We ran HSE06 on a CsBiSTe(11-20) slab (R3m, No. 160) (thickness t = 6.5 Å) and found that its mean nearest-neighbour (NN) spacing is 2.834 Å, its distance between the top and bottom atomic planes of the slab is 6.737 Å and its minimum nearest-neighbour distance is 2.415 Å.